DFT results

compound	symmetry	case	functional	remark	on-site magnetic moment of C in the -1 charge state, integrated over the PAW sphere [μ_B]
GaAlSb2	P-4m2	carbon interstitial, ordered phase of the alloy	r²SCAN+rVV10	the spin is unsure; a lower state may be missing	0.04